DFT results

Task: estimate the r2SCAN result for Fe2GaO4 in Fd-3m, #227.
Answer: calculated band gap 0.00 eV

Task: estimate the HSE06 result for ThHfN3 in Cmce.
Answer: calculated least direct gap 0.85 eV

Task: estimate the PBE result for CaZrCoSi in P4/nmm.
Answer: volume 21.5 Å³ per atom

Task: estimate the r²SCAN+D4 result for C4N4Se in C2/c, #15.
Answer: formation energy 0.53 eV per atom

Task: estimate the r2SCAN result for KMo2O6 in Pmmn.
Answer: density 4.53 g/cm³, energy above competing phases 105 meV/atom, cohesive energy 5.33 eV/atom and states at Fermi level 0.12 per eV per atom

Q: What does r2SCAN give for Al3BN4 in I-42m, #121?
A: The formation energy is -1.36 eV per atom.

Task: estimate the r2SCAN result for Bi2Mn3O8F2 in C2/m, #12.
Answer: volume 12.8 Å³ per atom

Task: estimate the r2SCAN result for Ni3Ge2Si in P6_3/mmc, #194.
Answer: net magnetic moment 0.00 μB per atom